Crystal  Space group  Theory  Result
Gd₃Mg₃HgIn₂  P-62m  r2SCAN meta-GGA  Gd 5d orbital occupancy per atom 2.3; centre of gravity of the occupied Gd 5d states with respect to the Fermi energy -1.49 eV; Gd 4f orbital occupancy per atom 7.0; centre of gravity of the occupied Gd 4f states with respect to the Fermi energy -5.61 eV; Hg 5d orbital occupancy per atom 9.9; centre of gravity of the occupied Hg 5d states with respect to the Fermi energy -7.72 eV
MgZr₂Nb  P4/mmm  r2SCAN meta-GGA  Zr 4d orbital occupancy per atom 3.2; centre of gravity of the occupied Zr 4d states with respect to the Fermi energy -1.28 eV; Nb 4d orbital occupancy per atom 4.4; centre of gravity of the occupied Nb 4d states with respect to the Fermi energy -1.24 eV
Ti7Sn3O20  Cmmm  r2SCAN meta-GGA  Ti 3d orbital occupancy per atom 1.9; titanium 3d band centre (filled states only, valence band top at zero) -3.61 eV; Sn 5s orbital occupancy per atom 0.6; tin 5s band centre (filled states only, valence band top at zero) -6.87 eV; Sn 5p orbital occupancy per atom 0.8; tin 5p band centre (filled states only, valence band top at zero) -4.47 eV
Cu3GeCl2F6  C2/m  r²SCAN+U  Cu 3d orbital occupancy per atom 9.7; centre of gravity of the occupied Cu 3d states with respect to the Fermi energy -2.20 eV; Ge 4s orbital occupancy per atom 0.5; centre of gravity of the occupied Ge 4s states with respect to the Fermi energy -9.89 eV; Ge 4p orbital occupancy per atom 0.7; centre of gravity of the occupied Ge 4p states with respect to the Fermi energy -7.14 eV